{"compound": "FeCo₂Ge", "space_group": "P4/mmm", "system": "-0.8% (001) biaxial strain", "method": "DFT (PBEsol)", "M_orb for the most magnetic atomic species [Bohr magnetons]": 0.067, "strain energy per atom [meV per atom]": 0.673, "⟨σ∥⟩ (tension positive) [GPa]": -0.761}
{"compound": "VMnFeGa", "space_group": "F4̄3m", "system": "+2.4% [111] uniaxial strain", "method": "DFT (PBEsol)", "M_orb for the most magnetic atomic species [Bohr magnetons]": 0.026, "strain energy per atom [meV per atom]": 6.726, "tension-positive uniaxial stress [GPa]": 7.695}
{"compound": "Ti₂CrIr₂NiAl₂", "space_group": "P4̄m2", "method": "DFT-LDA", "M_orb for the most magnetic atomic species [Bohr magnetons]": 0.031, "polycrystalline Poisson's ratio ν (Hill average)": 0.319, "longitudinal acoustic velocity (polycrystalline average) [km/s]": 5.830, "transverse sound velocity vt of the polycrystalline aggregate [km/s]": 3.007, "ΘD (elastic) [K]": 425.5}
{"compound": "CoPd", "space_group": "Pmma", "system": "+1.5% (001) biaxial strain", "method": "DFT (PBEsol)", "M_orb for the most magnetic atomic species [Bohr magnetons]": 0.099, "strain energy per atom [meV per atom]": 6.229, "⟨σ∥⟩ (tension positive) [GPa]": 5.086}